Simulation summary

1T-platinum(IV) sulfide (P-3m1, No. 164), r2SCAN+rVV10 optimized structure / G₀W₀@PBE / theoretical band-gap energy: 1.02 eV; vs measured: band gap 0.95 eV (layer-type structure)
orthorhombic neodymium orthoferrite (Pnma, No. 62) / r2SCANh (remark: 4f levels left out) / theoretical band-gap energy: 3.08 eV; vs measured: optical gap 2.06 eV (orthorhombic)